Co(CO)₄(ads) on (Al,Co)-terminated CoAl(110) with H preadsorbed at 4.4 nm⁻², surface cell area 0.91 nm² by rev-vdW-DF2 (remark: it may split as it lands) => adsorbate net charge from Bader charge analysis -1.05 e, adsorbate-induced work function change 0.75 eV, largest harmonic frequency of the adsorbed species 2018 cm-1
α-Al₂O₃, N_O-Y_Al complex, charge state +1 by DFT-r2SCAN => Bader atomic charge at a single O site (distance to defect centre: 3.2 Å) -1.66 e, Bader atomic charge at a single O site (distance to defect centre: 3.3 Å) -1.62 e, Bader atomic charge at a single O site (distance to defect centre: 3.4 Å) -1.67 e, Bader atomic charge at a single Al site (distance to defect centre: 3.7 Å) 2.51 e, Bader atomic charge at a single O site (distance to defect centre: 3.9 Å) -1.67 e, average Bader charge of 2 O atoms 4.1 Å from the defect center -1.68 e
hydroxylated monoclinic ZrO2(-111), with 2.3 terminal OH, 2.3 bridging OH and 2.3 H2O per nm², etch step HBr(g) → Br (on 1 Zr) + H (on 1 O) (HBr splitting its H-Br bond, starting over Zr and O), 1.33 nm² cell by RPBE//r²SCAN+rVV10 (remark: not checked against measurements) => ΔE_ads prior to reaction (< 0 when bound) 0.14 eV, energy of the product state with respect to the non-interacting reactants -0.76 eV, ΔE_min of the same dissociation, separated reactants → lowest product found, any bonding -0.82 eV
MgO in Fm3̄m, cubic, Ag_Mg center, charge +1, spin 1, about Oh symmetry, nucleus: Mg with 6 O at 2.06 to 2.11 Å, 4.25 Å from the atom with the most spin, mean of 6 alike by DD-PBE0 on HSE06 geometries => CQ(²⁵Mg) 1.06 MHz, N↑ − N↓ in the atom's Voronoi cell 0.008 electrons
clean InAs(001)(2×4)-β2, reaction PH3(g) → PH2* + H* (dissociative adsorption) at the two atoms of one dimer (bare As and bare As), top dimer, 2.96 nm² surface cell by HSE06-D3(BJ)//r²SCAN+rVV10 (remark: not checked against measurements) => adsorption energy of the reactant before it reacts (negative values mean binding) -0.77 eV, overall reaction energy, from the separated reactants to the product -0.02 eV
amorphous In-Ga-Zn oxide (In:Ga:Zn = 1:4:1), O atom (bonded to 2 In and 1 Ga; to 2 In, 1 Ga and 1 Zn without the defect; 2.88 Å from the defect) at interstitial H (charge -1; as a hydroxyl; nearest metals Ga at 2.5 Å, Ga at 2.5 Å, Ga at 2.7 Å, Ga at 2.9 Å and Zn at 2.9 Å) by DFT-r2SCAN (remark: such values missed their lab check; a learned potential made the glass; metals trap two of the electrons, and in HSE06 such forms are almost never as stable as charge +1; includes a lasting rearrangement of the glass) => ¹⁷O NMR quadrupolar coupling parameter C_Q 4.91 MHz, EFG asymmetry parameter η 0.34
hexagonal La2O3 in P-3m1, Mn on La's site, charge +2, spin 1, about C3v symmetry, nucleus: O with 1 Mn at 1.73 Å and 3 La at 2.46 Å, 1.73 Å from the atom with the most spin by DFT-HSE06 => spin-up minus spin-down p occupation in the atom's PAW sphere 0.033 electrons
diamond cubic Si in Fd3̄m, cubic, Mgᵢ center, charge +1, spin 1/2, about Td symmetry, nucleus: Si with 4 Si at 2.35 to 2.36 Å, 9.74 Å from the atom with the most spin, mean of 12 alike by r²SCAN on HSE06 geometries (remark: probably depends on the cell's size; sensitive to the k-mesh) => N↑ − N↓ in the atom's Voronoi cell 0.005 electrons
bare Ru(0001), band of the rock of CH3 bonded to C (mixed with the twist of CH2 bonded to C and Zn; wag of CH2 bonded to C and Zn; the 4th highest in wavenumber of 4 such; 2 modes per cell) at the reacting site before the step ZnEt* → Zn* + Et* (earlier: ZnEt2 dissociates at its bond to Et), 1.0 nm² cell by rev-vdW-DF2 (remark: not checked against measurements) => infrared intensity per cell for polarization perpendicular to the surface 0.6 km/mol
neutral aqueous hydrolysis of Ge(SiH₃)(OH)₂–SiH₃ (a cluster mimicking SiGe) at the Ge–Si bond, without additional explicit water molecules, etchant 1 mol L⁻¹, direct path (no adduct) by ωB97M-V/SMD//B3LYP-D4 (remark: this method missed its lab check) => E_elec(RC) rel. to isolated reactants -15.8 kJ mol⁻¹, electronic energy of the transition state relative to the separated reactants, Ge-O forms, Ge-Si breaks and H transfer 150.9 kJ mol⁻¹, Eel(product complex) − Eel(separated reactants) -37.4 kJ mol⁻¹
reaction C2H6* → 2 CH3* on Mo/Si-terminated tetragonal MoSi2(110) by r²SCAN+rVV10//rev-vdW-DF2 (remark: the same calculation in rev-vdW-DF2 missed its lab check) => activation energy from the adsorbed reactant 2.80 eV, ETS − E(gas-phase reactant) 2.40 eV
amorphous Ga-Zn oxide (Ga:Zn = 2:1), Zn atom (bonded to 4 O; 3.29 Å from the defect) at interstitial H (charge -1; as H on metal; nearest metals Ga at 1.5 Å, Ga at 3.3 Å, Zn at 3.3 Å, Ga at 3.3 Å and Ga at 3.4 Å) by DFT-r2SCAN (remark: not checked against measurements; a learned potential made the glass; usually not the lowest form at this charge; includes a lasting rearrangement of the glass; without the cell's charged background, about 0.2 eV higher per unit of positive charge; with the core hole its sign may differ) => Zn 1s binding energy shift without final-state effects, relative to the Zn average in the defect-free film 0.79 eV, initial-state Zn 1s core-level shift (CLS) from the same atom's binding energy in the pristine structure 0.67 eV
gaseous InH(OiPr), name: hydrido(isopropoxo)indium by G0W0@ωB97X-D3(BJ)//ωB97X-D3(BJ) (remark: not checked against measurements) => binding energy of the occupied level numbered 1 from the HOMO, degenerate sets counted once 7.8 eV, binding energy of the occupied level numbered 2 from the HOMO, degenerate sets counted once 9.7 eV, binding energy of the occupied level numbered 3 from the HOMO, degenerate sets counted once 9.7 eV, binding energy of the occupied level numbered 4 from the HOMO, degenerate sets counted once 10.4 eV, binding energy of the occupied level numbered 5 from the HOMO, degenerate sets counted once 11.6 eV, binding energy of the occupied level numbered 6 from the HOMO, degenerate sets counted once 12.2 eV
Al in Fm-3m, adsorbed atomic Cl on the (111) surface, unreconstructed, with the B step (close-packed, with a triangular microfacet), on the vicinal (332) surface with terraces 13.1 Å wide, one Cl per 8.5 Å of step, with Cl at the step, bonded to 1 Al of the terrace and 1 Al of the step's edge by DFT-PBEsol (remark: not checked against measurements; on a coarse k-mesh; may be a saddle) => site energy referenced to the most favourable position at the step 0.20 eV
amorphous In-Ga-Zn oxide (In:Ga:Zn = 2:3:1), In atom (with a share of the trapped electrons; neighbours O at 2.14, 2.15, 2.19 and 2.23 Å; nearest metal In at 2.92 Å; 2.05 Å from the defect) at an O vacancy holding one H (charge -1; as H on metal; the missing O was bonded to 2 In and 2 Ga; nearest metals In at 1.6 Å, In at 2.1 Å, Ga at 2.2 Å, Ga at 2.3 Å and Zn at 3.4 Å) by LAK on r²SCAN geometries (remark: such values missed their lab check, which had only other elements; a learned potential made the glass; metals trap two of the electrons, and in HSE06 such forms are almost never as stable as charge +1; the sign means little, as η is near 1) => C_Q(¹¹⁵In) 211 MHz, EFG asymmetry parameter η 0.97
AlTi₂N in P6₃/mmc, hexagonal, F bound to the Al vacancy, F coordination: 3 Ti, incl. E_f(V_Al) vs. elemental Al, F source: F₂ gas by PBEsol on rescaled r²SCAN geometries (remark: not checked against measurements) => E_sol (no ZPE) -1.18 eV, ΔE_sol (with r2SCAN ZPE correction) -1.15 eV
In₂O₃ (amorphous), O atom (bonded to 3 In; 2.05 Å from the defect) at interstitial H (charge +1; as a hydroxyl; nearest metals In at 2.6 Å, In at 2.7 Å, In at 3.1 Å, In at 3.3 Å and In at 3.4 Å) by DFT-r2SCAN (remark: not checked against measurements; a learned potential made the glass; includes a lasting rearrangement of the glass; without the cell's charged background, about 0.2 eV higher per unit of positive charge; with the core hole its sign may differ) => O 1s binding energy shift without final-state effects, relative to the O average in the defect-free film 0.12 eV, initial-state O 1s core-level shift (CLS) from the same atom's binding energy in the pristine structure -0.10 eV
HfZrO4 in Pc, S on O's site, polar orthorhombic phase, Hf and Zr in alternate (001) planes, charge +3, spin 1/2, on the O site with 2 Hf and 1 Zr at a mean 2.11 Å, about C1 symmetry, nucleus: O with 2 Hf at 2.11 to 2.43 Å and 2 Zr at 2.24 to 2.27 Å, 2.54 Å from the atom with the most spin by PBEsol on HSE06 geometries (remark: this charge is never the stable one) => ¹⁷O isotropic hyperfine coupling constant -6.25 MHz, anisotropic part b of the ¹⁷O hyperfine interaction (A∥ = a_iso + 2b) -4.49 MHz, oxygen-17 quadrupole coupling constant (QCC) -1.25 MHz, N↑ − N↓ in the atom's Voronoi cell 0.028 electrons
In-Ga-Zn oxide (amorphous, 10:1:1 metal atomic ratio), In atom (bonded to 6 O at 2.11 to 2.25 Å) (the higher in coupling of 2 such), quenched sample no. 5, free of defects by r²SCAN with semicore states (remark: such values missed their lab check, which had only other elements; a learned potential made the glass) => C_Q(¹¹⁵In) 159 MHz
normal-density amorphous SiO₂ prepared by bond switching with a single Ag interstitial, EF = E_CBM − Eg/2 by HSE06 on r²SCAN geometries (remark: not checked against measurements; the glass is a bond-switching model) => energetically favoured charge state 1 e
C in Fd-3m, Be on C's site, charge +1, spin 3/2, about Td symmetry, nucleus: C with 4 C at 1.51 to 1.55 Å, 2.53 Å from the atom with the most spin, mean of 12 alike by DFT-HSE06 => A_iso(¹³C) -2.04 MHz, b(¹³C) (where A∥ = a + 2b) 1.30 MHz, N↑ − N↓ in the atom's Voronoi cell 0.025 electrons, spin-up minus spin-down p occupation in the atom's PAW sphere 0.017 electrons
wurtzite GaN in P6₃mc, hexagonal, Ca_Ga-Cd_Ga complex, charge +1, spin 3/2, about C1 symmetry, nucleus: Ga with 4 N at 1.91 to 1.95 Å, 4.09 Å from the atom with the most spin by DFT-HSE06 (remark: a state with opposed spins is lower; the ground state is unsure; the isotropic part lacks core polarization) => ⁶⁹Ga principal hyperfine coupling constant (smallest in magnitude) -32.2 MHz, intermediate-magnitude principal value of the ⁶⁹Ga hyperfine tensor -33.1 MHz, ⁶⁹Ga A-tensor eigenvalue of largest magnitude -33.9 MHz
Ti–O bond cleavage in Ti(OH)₃-OTi(OH)₃ (a cluster model of TiO₂) by HF together with H₃O⁺ in aqueous solution, pathway via initial coordination of the entering group to the metal, an alternative to the lowest one located, 3 additional explicit waters, preassembled etchant at 1 mol/L by ωB97M-V/C-PCM//B3LYP-D4 (remark: this method missed its lab check; the metal has fewer neighbors than in many solids, so may react far more easily than its film; the metal may hold too few waters; ωB97M-V's barriers on metals are below measured ones; forms with a further bridge, which can be much lower, were left out) => largest free energy barrier at 25 °C measured from the reactants or any preceding minimum 71.8 kJ mol⁻¹
Ge(100)-(2×1) slab fully I-capped at the dimers, one I per dimer atom, etch step (*Ge)2(*GeI)GeI + H(g) → Ge-H-Ge, with the radical bridging the two atoms whose bond has parted (H• breaking the Ge-Ge dimer bond), 1.28 nm² surface cell by r²SCAN+rVV10 (remark: not checked against measurements; its electronic state is in doubt) => reaction energy ΔEr from the isolated reactants to the product -1.09 eV
alpha-quartz SiO₂, C_O-Cuᵢ complex, spin magnetic moments of 1 and 0 μB in charge states 0 and -1, respectively, metastable in charge state -1 by HISS => total mass-weighted distortion ΔQ (0/-1) 2.08 amu^½ Å, maximum atomic displacement between charge states 0 and -1 0.24 Å
Mo in Im3̄m, cubic, substitutional Ti-S pair (both on Mo sites), 108-site supercell, pair separation 2.75 Å, lattice-site separation 3.15 Å, 4 common host neighbors by DFT-r2SCAN (remark: this method missed its lab check on indium's pairs in Cu and Ag) => E_bind (> 0 attractive, < 0 repulsive) 0.092 eV
fluorinated β-Ga2O3(010), with 11.6 F per nm², ligand transfer F* + SiBr(CH3)3 → Br* + SiF(CH3)3, which hands Br to a top Ga atom (originally bonded to 3 F and 2 O), 1.37 nm² cell by rev-vdW-DF2//r²SCAN+rVV10 (remark: not checked against measurements; the ligand ends on another atom; the surface is metastable, as it has a lower form) => energy of the separated products relative to the most strongly bound state found 0.89 eV
In-Ga-Zn oxide (amorphous, 2:1:3 metal atomic ratio), O atom (bonded to 2 In and 2 Zn; 3.63 Å from the defect) at an O vacancy holding two H (charge +2; as one H on metal and a hydroxyl; the missing O was bonded to 3 In and 1 Zn; nearest metals In at 2.0 Å, Zn at 2.3 Å, In at 2.4 Å, In at 2.8 Å and Zn at 2.8 Å) by DFT-r2SCAN (remark: not checked against measurements; a learned potential made the glass; without the cell's charged background, about 0.2 eV higher per unit of positive charge; with the core hole its sign may differ) => O 1s binding energy shift without final-state effects, relative to the O average in the defect-free film -0.06 eV, initial-state O 1s core-level shift (CLS) from the same atom's binding energy in the pristine structure -0.03 eV
the aqueous reaction H3PO4 + Si(OH)3(NHSiF3) → Si(OH)3(NH2) + SiF3(OP(O)(OH)2), undissociated molecules at 1 mol/L in pure water, no explicit solvent by ωB97M-V/SMD//B3LYP-D4 (remark: checked against only a few measurements) => G(products) − G(reactants) at 25 °C -6.9 kJ mol⁻¹, reaction electronic energy -4.9 kJ mol⁻¹
bare anatase TiO2(101), reaction SiH(NMe2)3 → SiH(NMe2)2* + NMe2* (dissociative adsorption), 1.16 nm² cell by transition-state theory on rev-vdW-DF2//r²SCAN+rVV10 (remark: r2SCAN+rVV10 missed its lab check on barriers) => log10 surface reaction rate constant (s⁻¹, from the adsorbed state, 100 °C) 2.8, log10 surface reaction rate constant (s⁻¹, from the adsorbed state, 200 °C) 4.8, log10 surface reaction rate constant (s⁻¹, from the adsorbed state, 300 °C) 6.1, log10 surface reaction rate constant (s⁻¹, from the adsorbed state, 400 °C) 7.1
clean GaSb(110) surface, reaction AsH2C(CH3)3(g) → AsHC(CH3)3* + H* (dissociative adsorption; AsHC(CH3)3 goes to the Ga atom and H to the Sb atom) at two bonded surface atoms (bare Ga and bare Sb), 1.58 nm² surface cell by r²SCAN+rVV10 => d(As–Ga) at the TS (bond formed) 2.48 Å, d(H–Sb) at the TS (bond formed) 1.91 Å, TS bond length of the As–H bond that is cleaved 1.96 Å, lower bound on ν_imag at the transition state 597 cm-1
bixbyite Sc₂O₃, V_O-Hᵢ complex, charge 0, C1 symmetry, local vibrational mode: the highest of 2 by DFT-r2SCAN (remark: the H fills the vacancy) => change in harmonic wavenumber upon deuteration at the defect's H site -372.0 cm-1, H/D wavenumber ratio in the harmonic approximation on deuteration of the defect 1.404